DFT results

AlNiTi$_{2}$ [I4/mmm, tetragonal] | DFT-r2SCAN | volume: 14.6 Å^3/atom
RhTa$_{2}$Hf$_{2}$(001) surface [I4/mmm, tetragonal] | DFT-r2SCAN | work function φ: 3.96 eV
Mn$_{3}$Hf$_{2}$Ge [P6$_{3}$/mmc, hexagonal] | DFT-r2SCAN | mean formation energy of a set of vacancies: 2.45 eV
Y$_{3}$Si$_{6}$N$_{11}$ [P4bm, tetragonal], Co$_{i}$ center | r2SCAN, against HSE06's band edges | position of the defect's donor level below E$_{CBM}$: 1.23 eV | E$_{A}$ − E$_{V}$: 3.83 eV | depth of the defect's deepest level from the nearer band edge: 1.48 eV
InZn$_{5}$Ba$_{5}$(11$\bar{2}$0) surface [P$\bar{6}$m2, hexagonal] | DFT-r2SCAN | work function φ: 2.81 eV
Al$_{2}$Si$_{2}$O$_{7}$ [C2/c, monoclinic], Zn$_{i}$ center | the study of a defect (r2SCAN, against HSE06's band edges) | ΔE$_{f}$ of the defect at midgap under optimal growth conditions for its formation: 2.72 eV | ΔE$_{f}$ of the interstitial (E$_{F}$ at mid-gap, μ of the pure element): 2.72 eV
Sr3V2O8 [R-3m] | r2SCAN+rVV10 | ΔE$_{f}$: -3.19 eV per atom
NiBi$_{16}$Y$_{15}$O$_{48}$ [P1, triclinic] | DFT-r2SCAN | largest site-resolved magnetic moment: 0.92 Bohr magnetons | net magnetization: 0.01 T
PdMgF$_{6}$ [R$\bar{3}$, rhombohedral] | DFT-r2SCAN | mass density: 4.24 g/cm³ | energy relative to competing phases: -69 meV atom⁻¹ | cohesive energy (E$_{coh}$): 3.74 eV per atom [measured: density 4.21 g/cm³ (LiSbF6 type, X-ray)]
RuCa$_{16}$Si$_{7}$O$_{32}$ [P1, triclinic] | DFT-r2SCAN | ΔE$_{f}$: -3.17 eV per atom
WK$_{2}$Se$_{4}$ [Pnma, orthorhombic] | r2SCAN+rVV10 | ΔE$_{f}$: -0.95 eV per atom
AlNiNd(21$\bar{3}$0) surface [P$\bar{6}$2m, hexagonal], without spin polarization | DFT-r2SCAN | surface energy γ: 1.35 J/m^2
GaPdY$_{2}$ [Pmma, orthorhombic] | DFT-r2SCAN | volume: 23.2 Å^3/atom
RuMnBa$_{2}$O$_{6}$ [C2/m, monoclinic] | DFT-r2SCAN | ΔE$_{f}$: -2.31 eV per atom
Ba3Sr4O7 [R-3m] | DFT-r2SCAN | ΔE$_{f}$: -2.86 eV per atom
Ga$_{2}$La$_{4}$O$_{9}$ cuspidine | DFT-PBEsol | ΔE$_{f}$: -3.01 eV per atom